Calculated properties

| Formula | Symmetry | Case | Functional | Remark | Result |
|---|---|---|---|---|---|
| amorphous Al<sub>2</sub>O<sub>3</sub> surface bearing 7.2 OH groups per nm² | - | bis(cyclopentadienyl)dihydridomolybdenum adsorbed on a full inhibitor layer of (dimethylamino)trimethylsilane (bound by SiMe3(NMe2) + H* → SiC3H9* + C2H7N; 2.7 per nm²), less one molecule per cell,, 1.11 nm² cell, gas at 10 Pa | transition-state theory on rev-vdW-DF2//r2SCAN+rVV10 | not checked against measurements; one patch of a glass that a learned potential made; the slab has a lower form; with estimated vibrations | log10 of the equilibrium fractional coverage by the intact molecule, ignoring reactions (250 °C) -6.5 |
| gas-phase reaction Al(iPr)Cl2 → AlCl2 + iPr | - | - | ωB97M(2)//PBE0-D3(BJ) | not checked against measurements | bond dissociation enthalpy at 298 K 311.7 kJ/mol |
| RuO<sub>4</sub> on clean β-Mo<sub>2</sub>N(001) | - | coverage 0.69 per nm², intact | r2SCAN+rVV10 | partly dissociated, with a bond stretched by over 18%; the surface is metastable, as it has a lower form | net Bader charge on the adsorbate -2.65 e; work function change on adsorption 0.73 eV |
| a 3-atom Ru cluster on bare TiN(111), ending in Ti | - | lowest form found, unreacted with the surface | r2SCAN+rVV10 | this method missed its lab check; the slab's magnetism may be an artefact | energy per atom relative to the bulk metal 0.28 eV; binding energy per atom against free atoms (positive if bound) 6.39 eV |
| α-cristobalite SiO<sub>2</sub> (101) with silanol number α<sub>OH</sub> = 4.9 nm⁻² (single silanols) | - | Hf atom (in HfI3; bonded to 3 I, and to 2 O of the surface) of the adsorbed product of the step O-H* + HfI4 → O-HfI3* + HI, coverage 0.61 per nm² | HSE06 ΔSCF on r2SCAN+rVV10 geometries | not checked against measurements; the product may have lower forms; less sure for a transition metal in a compound | core-level Hf 4f7/2 binding-energy shift (relative to Hf bonded to 4 I in gaseous HfI4) -0.44 eV |
| hydroxylated monoclinic ZrO<sub>2</sub> (-111) surface with a bridging OH density of 4.5 nm⁻² | - | MoO2Cl2 adsorbed on a full inhibitor layer of acetic acid (bound by AcOH + OH* → C2H3O2* + H2O; 4.5 per nm²), less one molecule per cell,, 1.33 nm² cell | transition-state theory on rev-vdW-DF2//r2SCAN+rVV10 | not checked against measurements; with estimated vibrations | Arrhenius activation energy of molecular desorption (400 °C) 1.62 eV; log10 of the rate constant of molecular desorption in s⁻¹ (250 °C) 2.9; log10 of the rate constant of molecular desorption in s⁻¹ (400 °C) 6.4; log10 of the rate constant of molecular desorption in s⁻¹ (550 °C) 8.6 |
| bare Mo(110) slab | - | MoCl5 adsorbed on a full inhibitor layer of 1,3-dimethylimidazol-2-ylidene (bound by IMe → C5H7N2* + ½ H2; 2.6 per nm²), less one molecule per cell,, 1.54 nm² cell | r2SCAN+rVV10 | - | shortest distance from the molecule's Cl to the surface's Mo 2.48 Å; shortest distance from the molecule's Mo to the surface's Mo 2.60 Å; height of the precursor's Mo above the undisturbed layer's top heavy atom -1.2 Å; net Bader charge of the adsorbed molecule -2.19 e |
| Cl-covered Si<sub>0.5</sub>Ge<sub>0.5</sub>(100)(2×1) (two Cl per dimer, one on each atom) | - | one impact of a neutral 25 eV Ar atom, incident along the normal, on a line that passes 1.58 Å from Cl 1.9 Å above the top and 1.82 Å from Si 2.5 Å below the top, slab at 0 K, at the moment of the greatest force on the projectile | r2SCAN+rVV10 on r2SCAN geometries | not checked against measurements; one trajectory, not a mean | potential energy (relative to the slab at rest and the projectile far away) 6.08 eV |
| sublimation 1/2 Zn2(C6H12NS2)4(s) → ZnC12H24N2S4(g) (C6H12NS2 has SMILES CCN(C(=S)[S-])C(C)C) | - | molecular crystal, space group P21/c, 2 formula units per primitive cell | r2SCAN+rVV10//rev-vdW-DF2 | the same calculation in rev-vdW-DF2 missed its lab check on differences between like compounds | static sublimation energy (no vibrations) 167.5 kJ/mol; sublimation enthalpy at 298 K 164.9 kJ/mol |
| ZrHfO<sub>4</sub> | Pc | interstitial oxygen, polar orthorhombic phase, Hf and Zr in alternate (001) planes, charge +1, spin 1/2, about C1 symmetry, nucleus: O with 2 Zr at 2.13 to 2.32 Å and 2 Hf at 2.15 to 2.23 Å, 2.57 Å from the atom with the most spin | hybrid DFT (HSE06) | this charge is never the stable one | isotropic ¹⁷O hyperfine coupling a -3.59 MHz; axial ¹⁷O hyperfine coupling b (A∥ = a + 2b) -2.63 MHz; quadrupole coupling eQVzz/h of ¹⁷O -1.18 MHz; field-gradient asymmetry η 0.54; net spin on the atom (in its Voronoi cell) 0.013 electrons; net s spin on the atom (in its PAW sphere) 0.001 electrons |
| RP-type layered perovskite Ca<sub>3</sub>Zr<sub>2</sub>O<sub>7</sub> | - | (001) film at +2% biaxial strain, space group Cmc21, the ideal Ruddlesden-Popper cell's axes a ≤ b | r2SCAN+rVV10 | not checked against measurements | mean polar displacement of Zr along a 0.052 Å; mean polar displacement of Zr along b 0.052 Å; mean polar displacement of Zr along c 0.000 Å; ionic polarization from formal charges 15.6 μC/cm² |
| neutral In atom interacting with a neutral Pt atom in vacuum | - | lowest electronic state found | scalar-relativistic r2SCAN | - | highest occupied orbital energy (0.9 Å apart) -5.01 eV; highest occupied orbital energy (1 Å apart) -5.68 eV; highest occupied orbital energy (1.1 Å apart) -5.22 eV; highest occupied orbital energy (1.2 Å apart) -4.60 eV; highest occupied orbital energy (1.3 Å apart) -3.99 eV; highest occupied orbital energy (1.4 Å apart) -3.93 eV |